Co3Pd in P-6m2 | LDA | electronic density of states near the Fermi level (within about 0.2 eV): 1.002 states/eV per atom | average v<sub>F</sub>: 3.017 10⁵ m/s | spin polarization around the Fermi energy: -64.12 % | maximum local spin moment: 1.705 μB
CaMnPb<sub>2</sub> in No. 119, biaxially strained by +2% in the (001) plane | PBE | atomic volume: 27.3 Å³/atom
ScAuSn in No. 216, in the LuAuSn lattice | PBE | longitudinal wave velocity of the polycrystalline aggregate: 3.722 km s⁻¹ | v<sub>t</sub> (polycrystal): 2.130 km s⁻¹ | elastic Debye temperature θ<sub>D</sub>: 242.2 K
1T-HfSe<sub>2</sub> in No. 164, biaxially strained by +1.5% in the (0001) plane | LDA (remark: doubtful: the gap is so narrow that the bands may be inverted) | m<sub>e</sub>*: 0.44 m0